Computed values

boron arsenide (110) [F-43m] with a Co2MnSn (110) [Fm-3m] overlayer by r2SCAN+rVV10 (remark: this method failed a lab check: work of separation) -> work of separation 2.06 J/m^2
zinc tin arsenide (110) [I-42d] with an AlInP2 (100) [P-4m2] [zincblende (110)] overlayer by r2SCAN+rVV10 -> work of separation 1.83 J/m^2, distance between the closest film and substrate atoms 2.36 Å, interface dipole barrier 0.04 eV
Pnma PtGe(001) on R-3m CuAlO2(01-12) by r2SCAN+rVV10 (remark: this method failed a lab check: work of separation) -> work of separation 0.84 J/m^2
P4/nmm PrOBr(001) on Imma Zn2SnO4(010) [spinel (110)] by r2SCAN+rVV10 -> work of separation 0.34 J/m^2, shortest nearest-neighbor distance across the interface 3.06 Å, potential step due to the interface dipole -0.82 eV